Computed values

Crystal; System; Method; Remark; net Bader charge on the Cu atom [e]; Overall QTAIM (Bader) charge of the ligands [e]; Outward relaxation of the Cu atom [angstrom]; Smallest bond length linking the copper atom to the surface [angstrom]; Number of unbroken bonds between the Cu atom and the surface
bare Cu2O(111); top Cu atom (originally bonded to 1 O) carrying 1 Cl and 1 PMe3 (the surface has 1 H on its O atoms), 1.24 nm² cell; r2SCAN+rVV10; "a state may be metastable; its electronic state is in doubt"; 0.48; -0.32; 2.37; 2.06; 1
(110) CuCl; top Cu atom (originally bonded to 3 Cl) carrying 1 hfac (the surface has 1 Cl fewer), cell area 1.60 nm²; r2SCAN+rVV10; the whole slab distorted, so it may not be the real surface; 0.68; -0.89; -0.14; 2.21; 2